{"compound": "Ca5As3H", "space_group": "P6_3/mcm", "method": "DFT-LDA", "calculated energy gap [eV]": 0.28}
{"compound": "TlSe", "space_group": "I4/mcm", "system": "on the lattice of TlTe", "method": "r2SCAN meta-GGA", "remark": "doubtful", "density of electronic states g(E) within roughly 0.4 eV on either side of the Fermi level [states/eV per atom]": 0.341}
{"compound": "VNb2TaO10", "space_group": "P-4", "system": "(001)-plane biaxial strain: -3.6%", "method": "MACE-MPA-0 (machine-learned potential)", "atomic volume [Å³ per atom]": 13.9}
{"compound": "SnHf3S8", "space_group": "P-3m1", "method": "rVV10", "CBM effective mass [m_e]": 0.57}